Simulation summary

When a neutral missing sodium atom (VNa) (site 2 of 2) in NaO (P6<sub>3</sub>/mmc, no. 194) (oxygen-rich, 32 atoms/cell) is calculated with PBEsol, the ΔE<sub>f</sub> is 0.18 eV.
When W<sub>4</sub>NbS<sub>10</sub> (Cm, no. 8) is calculated with PET-OMAD-S (machine-learned potential) (remark: doubtful: it includes the strain energy of another functional's geometry), the heat of formation is -0.96 eV/atom.
We ran OFR2 on Ba2Pt6AlP (R-3m) and found that its DOS near E<sub>F</sub> (about ±0.2 eV) is 0.407 states/eV per atom.
We ran LDA on ZrGeO<sub>4</sub>(101) surface (I4<sub>1</sub>/a, no. 88) (13.3 Å thick) and found that its electron affinity χ is 2.92 eV.
When Ni<sub>2</sub>Co<sub>2</sub>GeSi<sub>3</sub> (Fmm2, no. 42) is calculated with PBEsol, the DOS near E<sub>F</sub> (about ±0.2 eV) is 0.401 states/eV per atom, the spin polarisation in the vicinity of the Fermi level is -28.95 %, the Voigt–Reuss–Hill shear modulus is 86.53 GPa, the E<sub>VRH</sub> is 226.1 GPa, the maximum local spin moment is 0.324 μB and the ν<sub>VRH</sub> is 0.306.
We ran r2SCAN on phosphorus at the selenium position (PSe) (site 3 of 3) in a sheet of Pt<sub>3</sub>TeS<sub>2</sub>Se<sub>3</sub> (on 1 of 9 sublattice sites) and found that its a-axis lattice constant is 3.694 Å, its b is 19.21 Å, its thickness between the outermost atoms is 2.849 Å, its average bond length at the dopant site (3 nearest neighbors) is 2.348 Å and its relative variation of the area per atom is 0.243 %.
When Sn<sub>6</sub>InRh<sub>4</sub>(001) surface (I-42m, no. 121) (4.8 Å thick) is calculated with HSE06, the calculated E<sub>gap</sub> is 0.00 eV.
We ran PBEsol on MnCrV<sub>3</sub> (Cmcm, no. 63) and found that its frequency of the lowest Γ-point optical mode (negative values denote imaginary frequencies) is 130.6 1/cm.
When NiCaCN (P4/nmm, no. 129) is calculated with MS1, the DOS near E<sub>F</sub> (about ±0.4 eV) is 0.276 states/eV per atom.
We ran r2SCAN on the (010) surface of CsRbPdSe2 (Imm2) (15.2 Å film) and found that its E<sub>vac</sub> − E<sub>VBM</sub> is 4.00 eV.
When a neutral missing nitrogen atom (VN) (site 1 of 6) in Al<sub>7</sub>GaN<sub>8</sub> (Amm2, no. 38) (48-atom supercell) is calculated with r2SCAN+D3(BJ)-ATM, the calculated largest gap near E<sub>F</sub> is 1.932 eV and the calculated ε(lowest unoccupied) − ε(highest occupied) is 1.047 eV.
We ran PBEsol on neutral ruthenium on the aluminum site (RuAl) (11-fold site) in Al<sub>5</sub>RuTi (P4/mmm, no. 123) (28-atom supercell) and found that its DOS near E<sub>F</sub> (about ±0.4 eV) is 0.479 states/eV per atom.
When a neutral Se vacancy (site 4 of 5) in a sheet of Zr4SnSe10 (30-atom cell, from the pure elements) is calculated with PET-OMAD-S (machine-learned potential), the ΔE<sub>f</sub> is 1.10 eV.
When NbHf<sub>4</sub>C<sub>2</sub>N<sub>3</sub>(010) surface (Cm, no. 8) (9.0 Å thick) is calculated with r2SCAN, the surface energy per unit area is 1.71 J m⁻².
When neutral antimony on the aluminum site (SbAl) (site 5 of 5) in Al<sub>5</sub>InSb<sub>6</sub> (Pm, no. 6) (24-atom simulation cell, with respect to the elemental phases) is calculated with MACE-MPA-0+D3(BJ) (machine-learned potential), the ΔE<sub>f</sub> is 1.11 eV.
When cadmium at the aluminum position (CdAl) in GeAl<sub>2</sub>O<sub>4</sub> (Ama2, no. 40) (on 1 of 12 sublattice sites) is calculated with r2SCAN+rVV10, the total magnetization of the cell is 1 μB and the maximum local spin moment is 0.186 μB.
We ran rVV10 on WTaSe<sub>3</sub>Te (P3m1, no. 156) and found that its DOS near E<sub>F</sub> (about ±0.4 eV) is 0.450 states/eV per atom.
When NbTa<sub>5</sub>Hf<sub>2</sub>C<sub>6</sub> (Cm, no. 8) (short dopant–dopant distance) is calculated with PET-OMAD-S (machine-learned potential), the defect pairing energy (negative when pairing is favourable) is 0.034 eV.
When chlorine at the sulfur position (ClS) (next to 3 Sn) in a sheet of Sn<sub>2</sub>TaS<sub>4</sub>Se<sub>2</sub> (on 1 of 12 sublattice sites) is calculated with r2SCAN, the DOS near E<sub>F</sub> (about ±0.4 eV) is 0.301 states/eV per atom.
When a neutral native oxygen interstitial (O<sub>i</sub>) in double perovskite RuLa<sub>2</sub>LiO<sub>6</sub> (40-atom simulation cell, with respect to the elemental phases) is calculated with HSE06 (remark: not the ground state; doubtful: it includes the strain energy of another functional's geometry), the ΔE<sub>f</sub> is 1.71 eV.
We ran HSE06 on Zn<sub>2</sub>KCsAs<sub>2</sub>(11-20) surface (P-3m1, no. 164) (10.5 Å thick) and found that its average nearest-neighbour interatomic distance is 2.735 Å, its distance between the top and bottom atomic planes of the slab is 9.843 Å and its shortest interatomic distance is 2.301 Å.
We ran r2SCAN on TiWSiC<sub>3</sub>(11-20) surface (P3m1, no. 156) (7.9 Å thick) and found that its calculated E<sub>gap</sub> is 0.00 eV.
We ran LDA on BiSbSSe<sub>2</sub> (Pm, no. 6) (remark: doubtful: the gap is so narrow that the bands may be inverted) and found that its directionally averaged hole effective mass (harmonic mean) is 0.186 m_e.
We ran PET-OMat-S (machine-learned potential) on lead at the scandium position (PbSc) (5-fold site) in Zn<sub>2</sub>Sc<sub>2</sub>O<sub>5</sub> (R3m, no. 160) (on 1 of 8 sublattice sites) and found that its substitutional energy is 8.04 eV.